HSE06 hybrid DFT predicts that Cd6SeSTe4 in C2 has a mean radius of the first coordination shell around the cadmium site of 2.759 Å. r2SCAN meta-GGA predicts that AsCd₂ClI₂Mg in Pm, no. 6 has a mean radius of the first coordination shell around the cadmium site of 2.716 Å. r2SCAN meta-GGA predicts that Sr2MnCdO2Se2 in Cm has a mean radius of the first coordination shell around the cadmium site of 2.119 Å. DFT (PBEsol) predicts that Cd₃InZn in Cm, no. 8 has a mean radius of the first coordination shell around the cadmium site of 2.882 Å. r2SCAN meta-GGA gives Cd₃N₂ in C2/m, no. 12 a mean radius of the first coordination shell around the cadmium site of 2.429 Å.